Q: What does DFT (PBEsol) give for LaAu2GaSi (space group P4/nmm, No. 129)?
A: The mean density of states in a window of roughly ±0.2 eV centred on E_F is 0.352 states/eV per atom, the shear modulus (VRH average) is 46.37 GPa, the Hill-averaged Young's modulus is 122.3 GPa, the elastic stiffness coefficient c11 is 180.9 GPa, the elastic stiffness coefficient c12 is 60.62 GPa and the elastic stiffness coefficient c13 is 97.82 GPa.

Q: What does GAM give for the (11-20) surface of LaNi2In (space group P63/mmc) (11.0 Å film) (remark: doubtful: it includes the strain energy of another functional's geometry)?
A: The surface formation energy is 1.20 J m⁻².

Task: estimate the hybrid DFT (HSE06) result for YSc2N3 (space group P4/nmm, No. 129).
Answer: calculated minimum direct energy gap 0.987 eV

Q: What does r²SCAN+SOC give for a Pb substitutional on In (Pb_{In}) (6-fold site) in NiIn3 (space group P4_2/mnm, No. 136) (on 1 of 24 sublattice sites) (remark: doubtful: it includes the strain energy of another functional's geometry)?
A: The ΔE_sub is 0.68 eV.

Q: What does vdW-DF3-opt1 give for Co2ZrSi2 (space group I4/mmm, No. 139)?
A: The mean density of states in a window of roughly ±0.4 eV centred on E_F is 0.562 states/eV per atom.

Task: estimate the DFT (LDA) result for a Se substitutional on Br (Se_{Br}) (site 2 of 2) in RbK2SbBr6 (space group R3, No. 146) (on 1 of 18 sublattice sites).
Answer: total magnetic moment per cell 1 μB and maximum site-projected spin moment 0.167 μB

Task: estimate the EV93 result for ytterbium oxide selenide (space group P-3m1, No. 164).
Answer: lowest photon energy hν with α ≥ 10 μm⁻¹ 4.413 eV, reflectance R at λ = 589 nm 17.09 %, index of refraction at 589 nm 2.409, optical constant k at λ = 589 nm 0.000, index of refraction at 193 nm 3.081 and optical constant k at λ = 193 nm 1.375

Task: estimate the hybrid DFT (HSE06) result for a neutral Ti-site vacancy (V_{Ti}) in TiNb2 (space group I4/mmm, No. 139) (27-atom simulation cell).
Answer: mean density of states in a window of roughly ±0.4 eV centred on E_F 1.147 states/eV per atom

Task: estimate the hybrid DFT (HSE06) result for the (110) surface plane of Pd3AuZn4 (space group P4/mmm, No. 123) (8.2 Å slab) (remark: doubtful: it includes the strain energy of another functional's geometry).
Answer: surface formation energy 1.24 J m⁻²

Task: estimate the MACE-MPA-0 (machine-learned potential) result for Y2PTe (space group R3m).
Answer: shear modulus (VRH average) 46.88 GPa, Hill-averaged Young's modulus 115.6 GPa, elastic stiffness coefficient c11 130.7 GPa, elastic stiffness coefficient c12 40.43 GPa, elastic stiffness coefficient c13 43.68 GPa and elastic stiffness coefficient c33 131.9 GPa

Task: estimate the r²SCAN+rVV10 result for Cu substituting for Pt in L12 PtNi3 (space group Pm-3m) (1 in 8) (remark: doubtful: the cells may be in different spin or electronic states, so their differences needn't come from the stated change).
Answer: mean density of states in a window of roughly ±0.4 eV centred on E_F 1.049 states/eV per atom, spin polarization near the Fermi level -68.53 %, total magnetic moment per cell 21.86 μB and maximum site-projected spin moment 0.856 μB

Q: What does DFT (r2SCAN) give for EuS2 (space group Immm, No. 71)?
A: The magnetic moment per atom is 2.00 μB per atom.

Q: What does MACE-MPA-0 (machine-learned potential) give for NbPt3Al2 (space group P4/mmm)?
A: The formation energy is -0.87 eV atom⁻¹.

Q: What does DFT (PBEsol) give for neutral Al on the Ga site (Al_{Ga}) in Zr6GaAl (space group P-6m2, No. 187) (48-atom simulation cell)?
A: The mean density of states in a window of roughly ±0.4 eV centred on E_F is 0.878 states/eV per atom.

Q: What does vdW-DF2 give for a neutral P-site vacancy (V_{P}) (site 2 of 2) in InAl5P2As4 (space group P3m1, No. 156) (48-atom simulation cell) (remark: doubtful: the moment doesn't fit the electron count, so bands are partly filled on this k-mesh)?
A: The calculated E_gap (HOMO-LUMO) is 0.000 eV.

Task: estimate the PBEsol+DMFT result for Ru2Cl5Br (space group Amm2, No. 38).
Answer: largest screened d-shell local moment in the paramagnetic phase 0.356 μB and maximum short-time (τ = 0) d-shell moment 1.406 μB

Q: What does DFT (LDA) give for GaBN2 (space group Amm2, No. 38)?
A: The directional harmonic mean hole mass ⟨1/m_h*⟩⁻¹ is 1.600 m_e.

Task: estimate the GAM result for Hf8InGaAl2N4 (space group Imm2, No. 44).
Answer: calculated VBM–CBM gap 0.00 eV

Q: What does DFT (PBEsol) give for the (110) surface plane of WCo5Al4 (space group P4/mmm, No. 123) (5.9 Å slab)?
A: The workfunction is 4.86 eV.

Q: What does hybrid DFT (HSE06) give for a (10-11) film of Al (about 11 Å thick, with Cu for the outermost Al)?
A: The calculated VBM–CBM gap is 0.00 eV.

Task: estimate the hybrid DFT (HSE06) result for a neutral Sb-site vacancy (V_{Sb}) (site 1 of 3) in Sr2AgCu3Sb4 (space group P-4m2, No. 115) (30-atom supercell, referenced to the pure elements) (remark: doubtful: it includes the strain energy of another functional's geometry).
Answer: formation enthalpy 0.47 eV

Task: estimate the MS-B86bl result for CaLa2Ni4Ga2 (space group C2/m, No. 12) (remark: doubtful: it includes the strain energy of another functional's geometry).
Answer: formation energy -0.45 eV atom⁻¹

Task: estimate the BEEF-vdW result for the (11-20) surface plane of HfZrCSb (space group P-3m1, No. 164) (8.5 Å slab).
Answer: mean density of states in a window of roughly ±0.2 eV centred on E_F 0.439 states/eV per atom

Task: estimate the hybrid DFT (HSE06) result for a neutral H interstitial defect (H_{i}) in KLuO2 (space group P6_3/mmc, No. 194) (32-atom supercell, referenced to the pure elements) (remark: doubtful: it includes the strain energy of another functional's geometry).
Answer: formation enthalpy 3.23 eV

Task: estimate the HISS+SOC result for the (100) surface of Hg2SeTe (space group P-4m2) (15.7 Å film).
Answer: electron affinity (EA) 4.72 eV

Task: estimate the hybrid DFT (HSE06) result for the (010) surface plane of Zr5TiZn6 (space group Cmmm, No. 65) (13.8 Å slab).
Answer: calculated VBM–CBM gap 0.00 eV

Task: estimate the hybrid DFT (HSE06) result for the (100) surface of CrB-type YGe (space group Cmcm) (4.2 Å film).
Answer: calculated VBM–CBM gap 0.00 eV
Experimentally, bulk YGe (Cmcm) has a band gap of 0 eV (metallic, no gap).

Q: What does r²SCAN+rVV10 give for a Zn substitutional on In (Zn_{In}) in InAl5P3Sb3 (space group P3m1, No. 156) (on 1 of 4 sublattice sites) (remark: doubtful: the moment doesn't fit the electron count, so bands are partly filled on this k-mesh)?
A: The total magnetic moment per cell is 0.552 μB and the maximum site-projected spin moment is 0.066 μB.

Q: What does MGGAC give for the (100) surface plane of HfTi2Si2 (space group P4/mbm, No. 127) (3.4 Å slab)?
A: The mean density of states in a window of roughly ±0.2 eV centred on E_F is 1.215 states/eV per atom.

Q: What does hybrid DFT (HSE06) give for a neutral O vacancy (site 5 of 5) in TaVO5 (space group Pmc21) (28-atom cell, from the pure elements) (remark: doubtful: it includes the strain energy of another functional's geometry)?
A: The formation enthalpy is 1.61 eV.

Task: estimate the DFT (PBEsol) result for Sc4AsSe4 (space group I4/m, No. 87).
Answer: formation energy -1.61 eV atom⁻¹

Q: What does DFT (PBEsol) give for Fr2KYBr6 (space group Fm-3m, No. 225)?
A: The lowest Γ-point phonon frequency excluding acoustic modes (imaginary reported as negative) is -26.77 cm-1, the average ε_∞ is 3.030, the long-wavelength refractive index n_∞ averaged over polarisation directions is 1.741 and the linear birefringence (e-ray index minus o-ray index) is 0.000.